Calculated properties

scalar-relativistic r2SCAN predicts that an isolated Br⁰–Ba⁰ atom pair (energies in the center-of-mass system, collision at zero impact parameter, lowest state found) (remark: not checked against measurements) has a distance of closest approach at 1000 eV of 0.690 angstrom and a distance of closest approach at 3000 eV of 0.4851 angstrom.

RPBE gives Ti substituting for Ru at the Σ5 (310)[001] symmetric tilt grain boundary in CsCl-type RuAl (1.18 solute atoms per nm²) (remark: not checked against measurements) a ΔE<sub>seg</sub>, most stable site, referenced to the like site in bulk RuAl (negative for binding) of -1.42 eV.

ωB97M-V//ωB97X-D3(BJ) gives the gas-phase ion-pair formation e⁻ + TiF2(OH) → TiF2⁺ + OH⁻ + e⁻ (remark: not checked against measurements) a thermodynamic energy threshold E<sub>thr</sub> at 0 K of 11.27 eV.

r2SCAN-D4//ωB97X-D3(BJ) predicts that the gas-phase ligand exchange Ru(Me-amd)2(CO)2 + BH3 → RuH(Me-amd)(CO)2 + BH2N(C(CH3)(NCH3))(CH3) (Me-amd: N,N'-dimethylacetamidinate) (remark: not checked against measurements) has an enthalpy of the singlet transition state for step 1 of 2 relative to the separated reactants at 298 K of -88.9 kJ mol⁻¹.

transition-state theory on r2SCAN+rVV10 predicts that the reaction Ru(tmm)(CO)3 → C7H5O3Ru* + H* (by C-H scission; Ru(tmm)(CO)3 = tricarbonyl(trimethylenemethane)ruthenium) at a full inhibitor layer of 1,2,4-triazole (bound by triazole → C2H3N3*; 3.8 per nm²) on bare Ru(0001) slab (supercell area 1.57 nm², p<sub>gas</sub> = 10 Pa) (remark: not checked against measurements; with estimated vibrations) has an Arrhenius parameter E<sub>a</sub> for the rate constant from the adsorbed state at 250 °C of 1.02 eV, a log₁₀ of the Arrhenius prefactor for the surface reaction starting from the adsorbed state, in s⁻¹, at 250 °C of 12.5, a log10 of the forward rate constant from the adsorbed state (s⁻¹) at 250 °C of 2.6, a log10(k_−1/s⁻¹) for the reverse step at 250 °C of 5.8 and a log10 of the reaction probability at 250 °C of -9.0.

HSE06 on r2SCAN geometries gives an In atom (with a share of the trapped electrons; neighbours O at 2.15, 2.21, 2.24 and 2.26 Å; nearest metal Zn at 2.72 Å; 4.64 Å from the defect) at an O vacancy holding one H (charge -1; as H on metal; the missing O was bonded to 1 In, 1 Ga and 2 Zn; nearest metals Zn at 1.9 Å, Ga at 1.9 Å, In at 2.2 Å, Zn at 2.3 Å and Zn at 3.4 Å) in a-In–Ga–Zn–O with cation ratio In:Ga:Zn = 5:1:6 (remark: such values missed their lab check, which had only other elements; a learned potential made the glass; it may ionize in a larger cell; metals trap two of the electrons, and in HSE06 such forms are almost never as stable as charge +1) a ¹¹⁵In quadrupolar coupling constant C_Q of -132 MHz and an electric field gradient asymmetry parameter of 0.65.

HSE06 on r2SCAN geometries gives an O atom (bonded to 2 In and 2 Zn; 3.60 Å from the defect) at an O vacancy (charge +2; the missing O was bonded to 2 In, 1 Ga and 1 Zn; nearest metals Zn at 2.5 Å, In at 2.8 Å, Ga at 2.8 Å, In at 3.3 Å and In at 3.5 Å) in a-In–Ga–Zn–O with cation ratio In:Ga:Zn = 3:2:1 (remark: such values missed their lab check; a learned potential made the glass; includes a lasting rearrangement of the glass) a C_Q(¹⁷O) of 2.21 MHz.

PBE0-D3(BJ) on r2SCAN+rVV10 geometries gives one He atom in vitreous HfO<sub>2</sub> (at the migration bottleneck of one glass model, inside a ring with 4 Hf and 4 O members, centred 1.38 Å from the nearest atom before gas insertion, tightest contact 1.94 Å from guest He to host O) (remark: not checked against measurements; a learned potential made the glass; bonds of the glass change) an activation energy of permeability (peak of the lowest-barrier path across the glass, gas-phase reference) of 2.18 eV and an E<sub>a</sub> for diffusion (highest transition state on the easiest route through the glass vs. the most stable site) of 1.79 eV.

ωB97X-D3(BJ) predicts that gaseous WOF4(NHMe2)⁺ (doublet, in loosely held pieces, cation of: (dimethylamine)tetrafluorooxotungsten) has a Hirshfeld charge of the tungsten atom of 1.04 e, a Hirshfeld charge of the oxygen atom of -0.22 e, a minimum Hirshfeld charge on a single F atom of -0.20 e, a most positive stockholder (Hirshfeld) charge of any F atom of -0.14 e, an integrated spin density on the W atom (Hirshfeld partitioning) of 0.00 and an integrated spin density on the O atom (Hirshfeld partitioning) of 0.00.

ωB97M-V//ωB97X-D3(BJ) predicts that the IrCl2⁺ + H dissociation pathway of isolated IrHCl2⁺ (remark: not checked against measurements) has a ΔE of dissociation at 0 K of 2.93 eV.

r2SCAN-D4/SMD//B3LYP-D4 with no outer waters gives the reaction [Ge(OH)<sub>4</sub>] + C<sub>4</sub>H<sub>6</sub>O<sub>6</sub> ⇌ [Ge(C<sub>4</sub>H<sub>4</sub>O<sub>6</sub>)(OH)<sub>2</sub>(H<sub>2</sub>O)] + H<sub>2</sub>O in aqueous solution (ligand, in any protonation state: L-tartrate) (remark: not checked against measurements, and ωB97M-V/SMD's mean absolute error on binding constants is 8.1 log units) a decimal logarithm of the equilibrium constant K at 25 °C of 0.1.

rev-vdW-DF2 gives Ir(MeCp)(chd) adsorbed on Ir(111) precovered with 3.7 NH per nm² (1.61 nm² cell, chd: 1,3-cyclohexadiene) (remark: this method missed its lab check on clean surfaces; the search may have missed a lower arrangement of the layer) an adsorption energy E<sub>ads</sub> (negative = bound) of -0.94 eV.

r2SCAN+rVV10 on rescaled rev-vdW-DF2 geometries gives Ni<sub>2</sub>Si(100) (δ phase, Ni termination) with Al on one top-plane Ni site (axis convention b < a < c) (remark: the same calculation in rev-vdW-DF2 missed its lab check on pure metals; the clean slab may be magnetic) an Al-on-Ni substitutional formation energy E<sub>form</sub> with chemical potentials from the elemental solids (Ni ferromagnetic) of -0.39 eV.

rev-vdW-DF2 gives the NiSi(111) slab with one Pt atom substituted at the Ni site 0.3 Å below its Ni/Si-terminated surface (axis convention b < a < c) a height of Pt relative to the top atomic plane of the clean surface of -0.18 angstrom, a displacement Δr of Pt from its nominal lattice site of 0.11 angstrom, a nearest Pt–Si separation of 2.36 angstrom, a nearest Pt–Ni separation of 2.69 angstrom, a net Bader charge of Pt of -1.35 e and a largest atomic displacement in the host lattice of 0.17 angstrom.

r2SCAN+SOC + Boltzmann transport with a constant relaxation time gives Ga<sub>4</sub>La<sub>3</sub>Cl [I4/mcm] (at the r2SCAN equilibrium geometry) (remark: the same calculation in r2SCAN missed its lab check on Hall coefficients for a constant mean free path; the mean Hall coefficient's sign depends on the scattering that is assumed) an ordinary low-field Hall coefficient R<sub>H</sub> for B ∥ a at 295 K (negative for electrons) of -1.07 ×10⁻¹⁰ m³/C, a low-field ordinary Hall coefficient R<sub>H</sub> at 295 K for B ∥ c of 14.8 ×10⁻¹⁰ m³/C and a direction-averaged ordinary low-field Hall coefficient R<sub>H</sub> at 295 K (negative for electrons) of 4.22 ×10⁻¹⁰ m³/C.

r2SCAN meta-GGA predicts that zinc blende AlN with Mg on 25% of the cation sites and Mo on 8.33% of the cation sites (stress-free, one quasi-random Al32Mg12Mo4N48 cell) (remark: not checked against measurements) has a total energy relative to the wurtzite structure of 8.4 meV per formula unit.